- La6RuTe5 [C2/m]: r2SCAN+rVV10 C46 14.2 GPa
- maricite-type AgMgVO4: r2SCAN C44 29.2 GPa, C55 48.8 GPa, C66 39.7 GPa
- CsRb5Br6 [C2/m]: r2SCAN+rVV10 C46 6.9 GPa
- C3H3AgN2O3S [P21/c]: r2SCAN+rVV10 C46 2.7 GPa
- Nd4Mg7Ge6 [C2/m]: r2SCAN C11 127 GPa, C12 36.5 GPa, C13 24.8 GPa, C22 130 GPa, C23 39.9 GPa, C33 121 GPa
- La2InGa2 [Cmmm]: r2SCAN C11 115 GPa, C12 31.4 GPa, C13 48.4 GPa, C22 76.4 GPa, C23 34.0 GPa, C33 84.2 GPa
- VO(SO4)·6H2O [P-1]: r2SCAN+U+rVV10 C45 1.1 GPa, C46 1.0 GPa, C56 1.5 GPa
- SrMn4O8 [C2/m]: r2SCAN+U C11 187 GPa, C12 51.0 GPa, C13 21.0 GPa, C22 290 GPa, C23 29.2 GPa, C33 124 GPa